DFT results

Formula & Symmetry & Case & Functional & Result & experiment \\
\hline
kagome Fe$_{3}$Sn$_{2}$ & - & - & time-dependent r2SCAN & position of the main maximum of −Im(1/ε) in TD-DFT 16.7 eV & - \\
C15 LaNi2 & Fd-3m & - & DFT-r2SCAN & mass per unit volume 8.71 g cm⁻³; energy relative to competing phases 25 meV per atom; cohesion energy 4.66 eV/atom; DOS at the Fermi level 0.50 per eV per atom & - \\
ClLi & #186 & - & DD-RSH-CAM & calculated bandgap 9.8 eV & ClLi (NaCl structure, Fm-3m): band gap 9.3 eV \\
Mg$_{2}$O$_{3}$Zn & #164 & - & DFT-HSE06 & calculated smallest direct gap 5.08 eV; mass per unit volume 4.75 g cm⁻³; energy relative to competing phases 43 meV per atom & - \\
KSrLaWO6 & P42/nnm & - & DFT-r2SCAN & mass per unit volume 5.98 g cm⁻³; energy relative to competing phases 56 meV per atom; cohesion energy 6.04 eV/atom & - \\
IrMn$_{3}$Zr$_{2}$ & #194 & - & DFT-r2SCAN & maximum on-site magnetic moment 3.28 Bohr magnetons; magnetic polarization J 0.00 T; magnitude of the spin polarization at the Fermi level 0.00 %; energy change from FM to the most stable non-FM ordering -21 meV per magnetic atom & - \\
marcasite-type RuSb$_{2}$ & #58 & - & Boltzmann equation in the hybrid HSE06 & fractional contribution of the wave-like channel to κ$_{ph}$ at T = 300 K (BTE, HSE06 force constants) 0.22 %; lattice thermal conductivity anisotropy ratio κ$_{max}$/κ$_{min}$ at 300 K (BTE, HSE06) 1.15; lattice thermal conductivity along the least conductive direction at 300 K (BTE, HSE06) 26.59 W/(m·K); mean relative phonon linewidth at 300 K (HSE06) 0.3 %; directionally averaged HSE06 κ$_{L}$ at 300 K 28.28 W/(m·K) & - \\
(110) In$_{2}$Sb$_{4}$SnZn surface & #121 & - & r2SCAN+rVV10 & γ$_{surf}$ 0.6 J m⁻² & - \\
Ru$_{3}$Tc & #194 & - & isotropic Eliashberg theory in r2SCAN & superconducting transition temperature from isotropic Eliashberg theory 2.2 K & - \\
ZrNbSn & I4/mmm & - & DFT-r2SCAN & ΔH$_{f}$ -0.5 eV/atom & - \\
AgCd$_{2}$InSe$_{4}$ & #121 & - & r2SCAN+rVV10 & phonon thermal conductivity κ$_{ph}$ in the direction where it is highest, from the Boltzmann equation with r2SCAN at 300 K 1.51 W/(m·K) & - \\
Fe$_{3}$Ga$_{2}$O$_{16}$P$_{4}$ & #2 & - & r2SCAN+U & mass per unit volume 3.85 g cm⁻³; energy relative to competing phases 25 meV per atom & - \\
Ni$_{4}$O$_{8}$Sr & #166 & - & r2SCAN+U with independent particles and r2SCAN+U's gap & high-frequency dielectric constant ε$_{∞}$ in the independent-particle approximation 7.38; linear absorption coefficient at a wavelength of 589 nm 19.95 per μm; theoretical maximum solar cell efficiency for a film 30 nm thick 3.5 % & - \\
NiSi$_{2}$Tb$_{2}$ & #12 & - & r2SCAN, with independent particles & k (film, λ = 365 nm) 2.26; refractive index n of the film at 365 nm 2.75 & - \\
Hf$_{2}$Lu$_{2}$O$_{7}$ & #12 & - & r2SCAN0 & electronic contribution to the dielectric constant 3.20; min ω$_{opt}$(Γ) 63 cm-1; top of the phonon spectrum at Γ with the LO–TO correction applied 967 cm-1 & - \\
CdPSbSn & #9 & - & Boltzmann equation in r2SCAN+rVV10 & relative coherence contribution to the lattice thermal conductivity at 300 K (BTE, r2SCAN) 0.78 %; ratio of maximum to minimum directional lattice thermal conductivity at 300 K from the Boltzmann transport equation with the r2SCAN functional 1.14; lowest directional κ$_{L}$ at 300 K (r2SCAN, phonon BTE) 5.86 W/(m·K); average phonon linewidth-to-frequency ratio at 300 K from the Boltzmann transport equation with r2SCAN 1.10 %; mean κ$_{lat}$ at T = 300 K obtained by solving the phonon Boltzmann equation with r2SCAN force constants 6.18 W/(m·K) & - \\
Cu7Ag & Fm-3m & - & isotropic Eliashberg theory in r2SCAN & r2SCAN superconducting transition temperature from isotropic Eliashberg theory including any spin-orbit correction 0.0 K & - \\
Sc6SbO12 & R-3 & (0001) surface & DFT-r2SCAN & γ$_{surf}$ 0.9 J m⁻² & - \\
(112) Pb$_{4}$S$_{5}$Sn surface & #139 & - & DFT-r2SCAN & VBM depth below vacuum 4.5 eV & - \\
AsGe$_{2}$P$_{3}$Zn$_{2}$ & #5 & - & r2SCAN+rVV10 & ΔH$_{f}$ -0.3 eV/atom & - \\
B1 ScSe & - & - & DFT-r2SCAN & r2SCAN resistivity of a square wire of width 8 nm at 300 K, including any spin-orbit correction 62.6 μΩ cm; Drude momentum relaxation time of electrons at 300 K in r2SCAN, with any spin-orbit coupling correction included 2.4 fs; ρ$_{ph}$(77 K) from Ziman's formula (r2SCAN, with any SOC correction) 11.58 μΩ cm; unscreened plasma frequency (r2SCAN, spin-orbit corrected where applicable) 6.01 eV; relative increase in electron-phonon resistivity with temperature at 300 K in r²SCAN (spin-orbit correction included, if any) 0.345 % per K; electrical resistivity anisotropy ratio (max/min) 1.00 & - \\
(10$\bar{1}$7) In$_{3}$Se surface & #166 & - & r2SCAN+rVV10 & vacuum work function 4.0 eV & - \\
Al$_{4}$FeMn$_{3}$ & #123 & - & DFT-r2SCAN & net magnetic moment μ 0.1 μB/atom & - \\
H$_{2}$HfTe & #160 & gap: HSE06, wavelength: 1550, thickness: 500 & r2SCAN+rVV10 with independent particles and HSE06's gap & spread in the absorption edge across light polarizations 0.14 eV; linear absorption coefficient at a wavelength of 1550 nm 0.00 per μm; theoretical maximum solar cell efficiency for a film 500 nm thick 15.9 %; high-frequency dielectric constant ε$_{∞}$ in the independent-particle approximation 15.96 & - \\
chalcopyrite BeGeP$_{2}$ & - & - & Boltzmann equation in r2SCAN & relative coherence contribution to the lattice thermal conductivity at 300 K (BTE, r2SCAN) 0.34 %; ratio of maximum to minimum directional lattice thermal conductivity at 300 K from the Boltzmann transport equation with the r2SCAN functional 1.05; lowest directional κ$_{L}$ at 300 K (r2SCAN, phonon BTE) 66.40 W/(m·K); average phonon linewidth-to-frequency ratio at 300 K from the Boltzmann transport equation with r2SCAN 0.21 %; mean κ$_{lat}$ at T = 300 K obtained by solving the phonon Boltzmann equation with r2SCAN force constants 67.57 W/(m·K) & - \\
Al$_{3}$Ti$_{2}$ & #83 & - & DFT-r2SCAN & net magnetic moment μ 0.0 μB/atom & - \\
Ba$_{2}$F$_{6}$Zn & #139 & - & DFT-r2SCAN & average volume per atom 15 Å³ per atom & - \\
Ca2Pd3 & R-3m & - & r2SCAN+rVV10 & average volume per atom 21 Å³ per atom & - \\
Na2CrF4 & P21/c & - & r2SCAN+U & mass per unit volume 3.26 g cm⁻³; energy relative to competing phases 68 meV per atom & - \\
F$_{4}$Tl$_{2}$V & #139 & - & DFT-r2SCAN & mass per unit volume 7.45 g cm⁻³; energy relative to competing phases 59 meV per atom; cohesion energy 4.18 eV/atom & - \\
Ge$_{2}$RuY$_{2}$ & #12 & - & DFT-r2SCAN & average volume per atom 21 Å³ per atom & - \\
Co$_{5}$Pt & #12 & - & DFT-r2SCAN & maximum on-site magnetic moment 2.08 Bohr magnetons; magnetic polarization J 1.65 T; magnitude of the spin polarization at the Fermi level 68 %; energy change from FM to the most stable non-FM ordering 71 meV per magnetic atom & - \\